DFT results

formula & space group & system & method & remark & result \\
\hline
CoCu$_2$Al$_4$ & No. 166 & (11$\bar{2}$0) slab, 4.1 Å film & PBEsol & - & calculated band gap 0.00 eV \\
F1 In1 O3 Se1(010) surface & P2$_{1}$/m & 10.2 Å film & PBEsol & - & electron affinity 4.29 eV \\
LaAg2Al2 & I4/mmm & (100) surface, 4.5 Å film & MACE-MPA-0 (machine-learned potential) & - & surface energy 0.92 J/m2 \\
TaTiMoAl$_8$Ni & No. 156 & - & PET-OMat-S (machine-learned potential) & - & volume 15.1 Å³/atom \\
ordered GaAs$_{0.5}$Sb$_{0.5}$ & No. 4 & - & r²SCAN & - & lattice constant a 4.046 Å; lattice constant b 7.492 Å; lattice constant c 5.843 Å; density 6.636 g/cm³; mean distance to the nearest neighbour 2.658 Å; β of the conventional cell 108.2 ° \\
Co7Pd3 & P-6m2 & - & PBEsol & - & density of states within about 0.4 eV of the Fermi level 1.038 states/eV per atom; spin polarisation near the Fermi level -62.45 %; shear modulus (Hill average) 95.08 GPa; Young's modulus (Hill average) 249.8 GPa; elastic constant C11 368.1 GPa; elastic constant C12 173.6 GPa \\
CaAl2O4 & P21/m & Sn substituting for Ca, 1 in 4 & LDA & - & calculated widest gap near the Fermi level 3.237 eV; calculated gap between filled and empty levels 3.237 eV \\
ordered Ga$_{0.2}$Al$_{0.8}$P$_{0.4}$As$_{0.6}$ & No. 160 & (11$\bar{2}$0) slab, 7.9 Å film & rMGGAC & - & ionization energy 6.00 eV \\
Ca5GaGe2 & I4/mcm & Si substituting for Ga, 1 in 4 & r²SCAN & doubtful: the average over energy may be far from the value at the Fermi level itself, and can even change the other way & density of states within about 0.4 eV of the Fermi level 0.542 states/eV per atom \\
Rb$_3$KZnP$_2$ & No. 160 & - & PET-MAD-S 1.6 (machine-learned potential) & - & formation energy -0.51 eV/atom \\
AgBGeO$_4$ & No. 82 & Zn replacing B, 1 in 4 & mBEEF & - & net spin moment of the cell 1 μB; largest spin moment on one atom 0.142 μB \\
Na$_5$InO$_4$ & No. 59 & (100) slab, 11.0 Å film & MACE-MPA-0 (machine-learned potential) & - & surface energy 0.77 J/m2 \\